Computed values

compound  system  method  remark  reaction energy, ΔE [eV]
V_O near the SiO2/Si(001) interface  0.0 Å into the Si from interface 1, total charge 0, reaction: Si-Si + NH3 → Si-NH2 + H-Si  r2SCAN  one path at one site in one model; the bonds that change differ from those named; may include a change elsewhere in the stack; not checked against measurements  0.58
Si dangling bond back-bonded to three O atoms near the interface of SiO2 on Si0.5Ge0.5(001) strained to Si  3.6 Å into the amorphous SiO2 from interface 2, total charge 0, reaction: Si-H + NH3 → Si-NH2 + H2  HSE06  one path at one site in one model; an end point may not be fully relaxed; the reactants have a lower arrangement; the products have a lower arrangement; not checked against measurements  -0.24
near-interface Ge dangling bond (back bonds: 2 Ge, 1 O) in GeO2 on Ge(001)  0.9 Å into the Ge from interface 1, total charge 0, reaction: Ge-H + NH3 → Ge-NH2 + H2  r2SCAN+rVV10  one path at one site in one model; the bonds that change differ from those named; an end point may not be fully relaxed; may include a change elsewhere in the stack; the path dips below its start; not checked against measurements  -0.55
As dangling bond (back-bonds to one As, one Ga and one In) near Al2O3 on In0.5Ga0.5As(001) with an As-terminated surface  1.3 Å into the In0.5Ga0.5As from interface 1, the upper As-terminated (001) face of In0.5Ga0.5As against Al2O3, total charge -1, reaction: As-H + H in a bond of the channel → bare As + H2  HISS  one path at one site in one model; an end point may not be fully relaxed; may include a change elsewhere in the stack; the path dips below its start; the reactants have a lower arrangement; the products have a lower arrangement; not checked against measurements  0.18